Calculated properties

At the rev-vdW-DF2 level, an ordered monolayer of the thiol C12H10S (R-SH → RS* + ½ H2, R = biphenyl-4-yl) on unmodified copper (111) (packing density 3.64 molecules/nm², 1 per supercell) (remark: this kind of calculation missed its lab check; without the metal adatoms that real thiolates bind; such changes were mostly too negative) shows a Φ_coated − Φ_uncoated of -1.06 eV.
At the r2SCAN+rVV10 on rev-vdW-DF2 geometries level, an ordered monolayer of the thiol C12H26S (R-SH → RS* + H*, R = dodecyl, H* on a surface anion) on clean α-Al2O3(0001) surface (packing density 5.11 molecules/nm², 1 per supercell) (remark: this kind of calculation missed its lab check; such changes were mostly too negative) shows a ΔΦ (vacuum level shift, no band bending) of 0.78 eV.